Task: estimate the PBEsol result for okayamalite (Ca₂B₂SiO₇) (-2% uniaxial strain along [100]).
Answer: mean electron effective mass 0.57 m_e

Task: estimate the vdW-DF-C09 result for ordered W₀.₅Mo₀.₅O₃ in #160.
Answer: mean electron effective mass 0.84 m_e

Task: estimate the r2SCAN result for Mg2SnZnO4 in P2/m (at 4 GPa).
Answer: mean electron effective mass 0.45 m_e

Q: What does HSE06 give for Bi1 Li6 O8 Ta1 in #42 (-3% uniaxial strain along [010])?
A: The mean electron effective mass is 1.09 m_e.

Q: What does HSE06 give for alpha-cristobalite GeO₂ (+2.4% shear strain between [100] and [001])?
A: The mean electron effective mass is 0.45 m_e.

Task: estimate the HSE06 result for Al2 Na1 O6 Ta1 in #148 (remark: doubtful).
Answer: mean electron effective mass 1.79 m_e

Q: What does HSE06 give for Mg1 Pb3 S2 Se1 Te1 in #1 (at 0.5 GPa)?
A: The mean electron effective mass is 0.28 m_e.

Task: estimate the r2SCAN result for N3 W1 Y1 in #12.
Answer: mean electron effective mass 0.46 m_e

Q: What does HISS give for C₂₄H₁₆ in #4?
A: The mean electron effective mass is 3.18 m_e.

Q: What does r²SCAN+D3(BJ) give for Br3 O1 V1 in #39 (remark: doubtful)?
A: The mean electron effective mass is 3.19 m_e.

Q: What does SOGGA give for C22H10Cl4N2 in P-1 (at 2 GPa)?
A: The mean electron effective mass is 1.51 m_e.

Task: estimate the LDA result for Bi1 S4 Tl2 Y1 in #10.
Answer: mean electron effective mass 0.24 m_e